Calculated properties

Ba₃PbW₂O₆F₈ in P1, on the lattice of Ba3CaW2O6F8; mBJ; theoretical band gap Eg 4.08 eV
Rh₂Ag in P-3m1; DFT (PBEsol); theoretical band gap Eg 0.00 eV